DFT results

When Fd-3m Si with [C_Si] = 1.5×10²¹ cm⁻³ (3.12% of lattice sites) (neutral dopants arranged periodically, fixed undoped r2SCAN cell, without spin-orbit interaction) is calculated with r2SCAN meta-GGA (remark: the same calculation in HSE06 missed its lab check), the calculated shift in bandgap energy from the undoped to the doped crystal (host-like band edges) is 0.013 eV. We ran TASK on r²SCAN+rVV10 geometries on Ta-substituted 2H-MoSe2 (P63/mmc, 2% of Mo replaced, N_Ta = 3.2×10²⁰ cm⁻³) (periodically doped bulk layered solid, neutral dopants, cell held at the pristine r2SCAN+rVV10 size and shape, no spin-orbit interaction) (remark: the same calculation in HSE06 missed its lab check) and found that its calculated shift in bandgap energy from the undoped to the doped crystal (host-like band edges) is -0.028 eV. When Nb-substituted 2H-WSe2 (P63/mmc, 3.12% of W replaced, N_Nb = 5.0×10²⁰ cm⁻³) (periodically doped bulk layered solid, neutral dopants, cell held at the pristine r2SCAN+rVV10 size and shape, no spin-orbit interaction) is calculated with LAK on r²SCAN+rVV10 geometries (remark: the same calculation in HSE06 missed its lab check), the calculated shift in bandgap energy from the undoped to the doped crystal (host-like band edges) is -0.034 eV. When lutetium-doped In2O3 (Ia-3) with [Lu_In] = 1.9×10²¹ cm⁻³ (6.25% of that sublattice) (ordered array of neutral impurities, 6 nearest-neighbor O, pure host's r2SCAN lattice, local symmetry 2, spin-orbit coupling neglected) is calculated with r2SCAN meta-GGA (remark: the same calculation in HSE06 missed its lab check; another form is close in energy, and other methods may prefer it), the calculated shift in bandgap energy from the undoped to the doped crystal (host-like band edges) is 0.197 eV. We ran LAK on r²SCAN geometries on 4H-SiC (space group P6₃mc) in which In replaces 2.08% of the Si atoms (1.0×10²¹ cm⁻³) (neutral dopant in a periodic supercell, hexagonal site with 4 C neighbors, undoped r2SCAN lattice parameters, 3m site symmetry, without SOC) (remark: the same calculation in HSE06 missed its lab check; another form is close in energy, and other methods may prefer it) and found that its calculated shift in bandgap energy from the undoped to the doped crystal (host-like band edges) is -0.065 eV. When ZnO (P63mc) at a doping level of 1.2×10²¹ cm⁻³ (2.78% substitution of Zn by Ca) (neutral dopants arranged periodically, fixed undoped r2SCAN cell, without spin-orbit interaction) is calculated with r2SCAN meta-GGA (remark: the same calculation in HSE06 missed its lab check), the calculated shift in bandgap energy from the undoped to the doped crystal (host-like band edges) is 0.087 eV. When Ge-substituted InAs (F-43m, As-site dopant fraction 6.25%, dopant concentration 1.1×10²¹ cm⁻³) (periodically repeated neutral impurity, at the pure host's r2SCAN+rVV10 lattice constants, SOC not included) is calculated with TASK on r²SCAN geometries (remark: the same calculation in HSE06 missed its lab check), the calculated shift in bandgap energy from the undoped to the doped crystal (host-like band edges) is -0.051 eV. We ran LAK on r²SCAN geometries on Sn-doped 3C-SiC (F-43m) with 6.25% of the Si sites substituted (3.0×10²¹ cm⁻³) (neutral dopants arranged periodically, fixed undoped r2SCAN cell, without spin-orbit interaction) (remark: the same calculation in HSE06 missed its lab check) and found that its calculated shift in bandgap energy from the undoped to the doped crystal (host-like band edges) is -0.035 eV. We ran LAK on r²SCAN geometries on Si3Ge (space group P-4m2) in which Sn replaces 2.08% of the Ge atoms (2.5×10²⁰ cm⁻³) (chemically ordered alloy, periodic neutral impurities, r2SCAN lattice of the undoped host, spin-orbit coupling neglected) (remark: the same calculation in HSE06 missed its lab check) and found that its calculated shift in bandgap energy from the undoped to the doped crystal (host-like band edges) is -0.012 eV. We ran LAK on r²SCAN geometries on Ge-doped 3C-SiC (F-43m) with 6.25% of the Si sites substituted (3.0×10²¹ cm⁻³) (neutral dopants arranged periodically, fixed undoped r2SCAN cell, without spin-orbit interaction) (remark: the same calculation in HSE06 missed its lab check) and found that its calculated shift in bandgap energy from the undoped to the doped crystal (host-like band edges) is 0.020 eV. We ran TASK on r²SCAN geometries on SiGe (F-43m) with Sb on 1.56% of the Si sites (3.7×10²⁰ cm⁻³) (ordered alloy, periodic array of neutral dopants, at the undoped r2SCAN lattice, no spin-orbit coupling) (remark: the same calculation in HSE06 missed its lab check) and found that its calculated shift in bandgap energy from the undoped to the doped crystal (host-like band edges) is -0.021 eV. We ran r2SCAN meta-GGA on Se-substituted GaAs (F-43m, As-site dopant fraction 6.25%, dopant concentration 1.4×10²¹ cm⁻³) (neutral dopants arranged periodically, fixed undoped r2SCAN cell, without spin-orbit interaction) (remark: the same calculation in HSE06 missed its lab check) and found that its calculated shift in bandgap energy from the undoped to the doped crystal (host-like band edges) is -0.036 eV. We ran r2SCAN meta-GGA on the β polymorph of Ga2O3 (C2/m) with 9.5×10²⁰ tin atoms per cm³ in place of 2.5% of its gallium atoms (periodically repeated neutral dopants, site with 6 O neighbors, r2SCAN lattice constants of the pristine host, no SOC) (remark: the same calculation in HSE06 missed its lab check) and found that its calculated shift in bandgap energy from the undoped to the doped crystal (host-like band edges) is -0.059 eV. When As-substituted 2H-MoSe2 (P63/mmc, 1.56% of Se replaced, N_As = 5.0×10²⁰ cm⁻³) (periodically doped bulk layered solid, neutral dopants, cell held at the pristine r2SCAN+rVV10 size and shape, no spin-orbit interaction) is calculated with r²SCAN on r²SCAN+rVV10 geometries (remark: the same calculation in HSE06 missed its lab check), the calculated shift in bandgap energy from the undoped to the doped crystal (host-like band edges) is -0.037 eV. We ran HSE06 on r²SCAN geometries on 1.5×10²¹ cm⁻³ Sn-doped Si3Ge (P-4m2 host, Ge-site dopant fraction 12.5%) (chemically ordered alloy, periodic neutral impurities, r2SCAN lattice of the undoped host, spin-orbit coupling neglected) (remark: this method missed its lab check) and found that its calculated shift in bandgap energy from the undoped to the doped crystal (host-like band edges) is -0.075 eV. When Ge (Fd-3m) with Bi on 1.85% of the Ge sites (8.1×10²⁰ cm⁻³) (periodic array of neutral dopants, at the undoped r2SCAN lattice, no spin-orbit coupling, conduction band edge taken at L) is calculated with r2SCAN meta-GGA (remark: the same calculation in HSE06 missed its lab check; the band edge that is followed isn't the host's outermost in this method), the calculated shift in bandgap energy from the undoped to the doped crystal (host-like band edges) is -0.043 eV. We ran r2SCAN meta-GGA on β-Ga2O3 (space group C2/m) doped with 1.6×10²¹ cm⁻³ Nb (4.17% substitution on the Ga sublattice) (periodically repeated neutral dopants, site with 6 O neighbors and point symmetry m, r2SCAN lattice constants of the pristine host, no SOC) (remark: the same calculation in HSE06 missed its lab check; dopant states pin the Fermi level, so the carrier count is an estimate) and found that its calculated shift in bandgap energy from the undoped to the doped crystal (host-like band edges) is 0.135 eV. We ran r2SCAN meta-GGA on InAs (F-43m) with S replacing 3.7% of the As atoms (6.6×10²⁰ cm⁻³) (periodically repeated neutral impurity, at the pure host's r2SCAN+rVV10 lattice constants, SOC not included) (remark: the same calculation in HSE06 missed its lab check) and found that its calculated shift in bandgap energy from the undoped to the doped crystal (host-like band edges) is -0.051 eV. When InAs (F-43m) with Y on 6.25% of the In sites (1.1×10²¹ cm⁻³) (periodic array of neutral dopants, at the undoped r2SCAN+rVV10 lattice, no spin-orbit coupling) is calculated with TASK on r²SCAN geometries (remark: the same calculation in HSE06 missed its lab check), the calculated shift in bandgap energy from the undoped to the doped crystal (host-like band edges) is 0.355 eV. When InAs (F-43m) with Mg replacing 3.7% of the In atoms (6.6×10²⁰ cm⁻³) (periodically repeated neutral impurity, at the pure host's r2SCAN+rVV10 lattice constants, SOC not included) is calculated with LAK on r²SCAN geometries (remark: the same calculation in HSE06 missed its lab check), the calculated shift in bandgap energy from the undoped to the doped crystal (host-like band edges) is 0.063 eV. When Si3Ge (space group P-4m2) in which Bi replaces 2.08% of the Ge atoms (2.5×10²⁰ cm⁻³) (chemically ordered alloy, periodic neutral impurities, r2SCAN lattice of the undoped host, spin-orbit coupling neglected) is calculated with TASK on r²SCAN geometries (remark: the same calculation in HSE06 missed its lab check), the calculated shift in bandgap energy from the undoped to the doped crystal (host-like band edges) is -0.105 eV. We ran TASK on r²SCAN geometries on Si (Fd-3m) with B on 1.85% of the Si sites (9.2×10²⁰ cm⁻³) (periodic array of neutral dopants, at the undoped r2SCAN lattice, no spin-orbit coupling) (remark: the same calculation in HSE06 missed its lab check) and found that its calculated shift in bandgap energy from the undoped to the doped crystal (host-like band edges) is -0.020 eV. When 2H-MoS2 (P63/mmc) with Nb on 12.5% of the Mo sites (2.3×10²¹ cm⁻³) (bulk layered crystal, periodic array of neutral dopants, at the undoped r2SCAN+rVV10 lattice, no spin-orbit coupling) is calculated with HSE06 on r²SCAN+rVV10 geometries (remark: this method missed its lab check), the calculated shift in bandgap energy from the undoped to the doped crystal (host-like band edges) is -0.215 eV. We ran r²SCAN on r²SCAN+rVV10 geometries on Nb-substituted 2H-WS2 (P63/mmc, 2% of W replaced, N_Nb = 3.7×10²⁰ cm⁻³) (periodically doped bulk layered solid, neutral dopants, cell held at the pristine r2SCAN+rVV10 size and shape, no spin-orbit interaction) (remark: the same calculation in HSE06 missed its lab check) and found that its calculated shift in bandgap energy from the undoped to the doped crystal (host-like band edges) is -0.025 eV.